{"formula": "bare Mo(110)", "case": "surface Mo atom (bonded to H and 10 Mo, and to C of the adsorbate; level with the adsorbate-free surface's top heavy atom) beside intact adsorbed MeCHO, coverage 0.89 per nm²", "xc": "r²SCAN on r²SCAN+rVV10 geometries", "initial-state Bader charge of Mo (no core hole) [e]": 0.12, "final-state Bader charge of Mo, including the core-hole charge [e]": -0.31}